DFT results

With r²SCAN, we obtain for SrSF in No. 64 a main component Vzz of the EFG tensor at Sr of -1.40 ×10²¹ V/m², a Sr-site field-gradient asymmetry parameter of 0.57, a magnitude of CQ(Sr) of 10.3 MHz, a maximum strontium nuclear quadrupole resonance (NQR) frequency of 1.68 MHz, a main component Vzz of the EFG tensor at S of 26.7 ×10²¹ V/m² and a S-site field-gradient asymmetry parameter of 0.00.
Calculations on Mn2Os(CN)6 in P-31m with r2SCAN shifted to the HSE06 gap yield a n⊥c (λ = 589 nm) of 2.00 and a refractive index at 589 nm for light polarized along c of 2.26.
With r2SCAN+U, we obtain for ZnNiP2O7 in No. 2 an elastic tensor component C24 of -1.8 GPa, an elastic tensor component C25 of 12.2 GPa, an elastic tensor component C26 of 0.9 GPa, an elastic tensor component C34 of 2.7 GPa, an elastic tensor component C35 of 20.6 GPa and an elastic tensor component C36 of -4.8 GPa.
With r2SCAN+rVV10, we obtain for C15H13N3 in P-1 an E_f of 0.01 eV per atom.
Calculations on La8GeAs5 in I-4 with r2SCAN+rVV10 yield a La 5d projected DOS at the Fermi level (states/eV per La atom) of 1.45, a La 4f projected DOS at the Fermi level (states/eV per La atom) of 0.15, a Ge 4s projected DOS at the Fermi level (states/eV per Ge atom) of 0.011, a Ge 4p projected DOS at the Fermi level (states/eV per Ge atom) of 0.26, an As 4s projected DOS at the Fermi level (states/eV per As atom) of 0.009 and an As 4p projected DOS at the Fermi level (states/eV per As atom) of 0.15.
With r²SCAN, we obtain for Mg8Pt2Si in Immm a main component Vzz of the EFG tensor at Si of -2.05 ×10²¹ V/m² and a Si-site field-gradient asymmetry parameter of 0.82.
With r²SCAN, we obtain for barium hafnium nitride (BaHf3N4) in No. 194 a main component Vzz of the EFG tensor at Ba of -36.0 ×10²¹ V/m², a Ba-site field-gradient asymmetry parameter of 0.00, a magnitude of CQ(Ba) of 206 MHz and a maximum barium nuclear quadrupole resonance (NQR) frequency of 103 MHz.
Calculations on calcium nickel phosphide (CaNi2P2) in No. 129 with r²SCAN yield an interband ε2 at 0.5 eV of 52, an interband ε2 at 0.75 eV of 38, an interband ε2 at 1 eV of 32, an interband ε2 at 1.25 eV of 20, an interband ε2 at 1.5 eV of 17 and an interband ε2 at 2 eV of 10.